DFT results

When an O atom (neighbours Zn at 1.87 Å (which has 4 O), In at 2.06 Å (5 O), In at 2.13 Å (6 O)) in InGaZnO4 (amorphous, low density, 5.53 g/cm³) (pristine, quenched model 2, 1 eV broadening, energies calibrated against the measured ZnO peak) is calculated with LAK with a full core hole on r2SCAN geometries (remark: not checked against measurements; a learned potential made the glass), the maximum cross-section σ_max of the 1st of 2 O K-edge absorption peaks is 0.93 Mb and the peak absorption cross section at the oxygen K edge (2nd peak out of 2) is 0.71 Mb.